{"compound": "wolframite InTaO4", "space_group": "P2/c", "method": "evGW0@PBEsol", "theoretical maximum gap around the Fermi energy [eV]": 5.519, "theoretical HOMO-LUMO energy gap ΔEHL [eV]": 5.519}
{"compound": "TiW₂NbO₈", "system": "(010)-oriented film, approximately 10 Å thick, indexed in the ordered unit cell, with S on the outermost O sites", "method": "optPBE-vdW", "electronic density of states near the Fermi level (within about 0.2 eV) [states/eV per atom]": 0.499}
{"compound": "rhombohedral Al₄C₃", "space_group": "R3̄m", "system": "copper-on-aluminum substitution (site 2 of 2), 1 out of 16", "method": "LDA", "remark": "doubtful", "total spin magnetic moment of the cell [μ_B]": 0.353, "maximum spin magnetic moment on a single atom [μ_B]": 0.059}
{"compound": "La3Pd6Zn2Al", "space_group": "P-3m1", "system": "(10-10) surface, 4.9 Å film", "method": "HSEsol", "electronic density of states near the Fermi level (within about 0.2 eV) [states/eV per atom]": 0.364}
{"compound": "Co₂PdNi₄(112̄0)", "space_group": "R3m", "system": "d_slab = 3.8 Å", "method": "r²SCAN", "net magnetization [μB per atom]": 1.1}
{"compound": "CaCu₂In(001)", "space_group": "Pmma", "system": "d_slab = 7.2 Å", "method": "HISS", "remark": "doubtful: it includes the strain energy of another functional's geometry", "surface formation energy [J m⁻²]": 0.7}
{"compound": "HgIn₄P₄S", "space_group": "R3m", "system": "selenium-on-sulfur substitution, 1 out of 4", "method": "HSE06", "energy of substitution [eV]": 0.0}
{"compound": "chalcopyrite AgAlTe₂", "method": "HSE06", "theoretical Eg [eV]": 2.1, "experiment": "band gap = 2.2 eV (chalcopyrite)"}
{"compound": "Pb₂SnS₃(100)", "space_group": "Immm", "system": "d_slab = 8.3 Å", "method": "r²SCAN", "EA [eV]": 3.2}
{"compound": "Ti₂CO(110)", "space_group": "I4₁/amd", "system": "d_slab = 7.5 Å", "method": "HSE06", "electronic density of states near the Fermi level (within about 0.2 eV) [states/eV per atom]": 0.234}
{"compound": "TaMoRu₃Pt₃", "space_group": "P6̄m2", "system": "cobalt-on-platinum substitution, 1 out of 9", "method": "HSE06", "electronic density of states near the Fermi level (within about 0.4 eV) [states/eV per atom]": 0.422}
{"compound": "MgTiPdIn", "space_group": "P4mm", "system": "cadmium-on-indium substitution, 1 out of 8", "method": "PET-OMAD-S (machine-learned potential)", "energy of substitution [eV]": 0.2}
{"compound": "BaSr₂TaN₃", "space_group": "Amm2", "method": "r²SCAN", "mixing enthalpy with respect to Cmcm Sr₃TaN₃ and Cmcm Ba₃TaN₃ [meV atom⁻¹]": 23.43}
{"compound": "Y₂Pd₂Cu₃(100)", "space_group": "C2/m", "system": "d_slab = 8.9 Å", "method": "r²SCAN", "theoretical Eg [eV]": 0.0}
{"compound": "Nb₆PtAl", "space_group": "Pm3̄", "method": "r²SCAN", "formation energy [eV atom⁻¹]": -0.4}
{"compound": "BaAgInP2", "space_group": "C2/m", "system": "(001) surface, 9.1 Å film", "method": "HSE06", "mean nearest-neighbour (NN) spacing [Å]": 2.661, "film thickness t from the outermost nuclear positions [Å]": 6.222, "closest atom–atom distance [Å]": 2.522}
{"compound": "Cu₂HgSiSe₂Te₂", "space_group": "Fmm2", "method": "PET-OMat-S (machine-learned potential)", "volume per atom [Å^3/atom]": 26}
{"compound": "La₅GeSe₄", "space_group": "I4/m", "system": "neutral germanium antisite on the selenium site, 30 atoms per supercell", "method": "PBEsol", "electronic density of states near the Fermi level (within about 0.4 eV) [states/eV per atom]": 0.439}
{"compound": "V₄FeGe₃", "space_group": "I4/mcm", "method": "PBEsol", "bulk modulus B0 [GPa]": 192}
{"compound": "LiH₂N", "space_group": "C2/c", "system": "two-dimensional crystal, 1L", "method": "HSE06+D3", "EA [eV]": 1.1}
{"compound": "NaLi₅Te₂F₂", "space_group": "I4/mmm", "method": "PBEsol", "formation energy [eV atom⁻¹]": -1.7}
{"compound": "Mg2Cd3Se2Te3", "space_group": "Imm2", "system": "(100) surface, 4.5 Å film", "method": "PBEsol", "surface formation energy [J m⁻²]": 0.3}
{"compound": "Hf5Te4", "space_group": "I4/m", "system": "(110) surface, 7.5 Å film", "method": "HSE03", "electronic density of states near the Fermi level (within about 0.2 eV) [states/eV per atom]": 0.235}
{"compound": "VGeSb(100)", "space_group": "P4/nmm", "system": "d_slab = 7.2 Å", "method": "HSEsol", "electronic density of states near the Fermi level (within about 0.2 eV) [states/eV per atom]": 0.219, "spin polarisation in the vicinity of the Fermi level [%]": -61.93, "maximum spin magnetic moment on a single atom [μ_B]": 2.078}
{"compound": "KIrF₆(112̄0)", "space_group": "R3̄m", "system": "d_slab = 3.8 Å", "method": "r²SCAN", "IP [eV]": 7.2}
{"compound": "GaS₂", "space_group": "P1̄", "method": "r2SCAN+D3(BJ)", "electron effective mass m* [m_e]": 0.40}
{"compound": "InGaAl₄P₂Sb₄", "space_group": "Cm", "method": "MS-PBEl", "theoretical Eg [eV]": 1.0}
{"compound": "TiMo₂Al", "space_group": "F4̄3m", "system": "nickel-on-aluminum substitution, 1 out of 16", "method": "r²SCAN", "remark": "doubtful", "energy of substitution [eV]": 0.0}
{"compound": "SrInSn4", "space_group": "Immm", "system": "neutral In vacancy, 24-atom cell", "method": "HSE06", "electronic density of states near the Fermi level (within about 0.4 eV) [states/eV per atom]": 0.347}
{"compound": "PbZrO3", "space_group": "Imma", "system": "Au substituting for Pb, 1 in 8", "method": "r²SCAN", "energy of substitution [eV]": 4.5}
{"compound": "Au₁₄CuIn", "space_group": "Amm2", "method": "r²SCAN", "unit cell dimension a [Å]": 9.470, "unit cell dimension b [Å]": 5.855, "cell parameter along the c axis [Å]": 10.07}
{"compound": "CuInGa₄Se₈", "space_group": "P4̄2m", "system": "arsenic-on-selenium substitution (next to 1 Cu and 2 Ga), 1 out of 16", "method": "r²SCAN", "unit cell dimension a [Å]": 5.473, "cell parameter along the c axis [Å]": 11.54, "mean distance between the dopant and its 3 nearest neighbours [Å]": 2.384, "atomic volume change ΔΩ/Ω0 [%]": 0.011}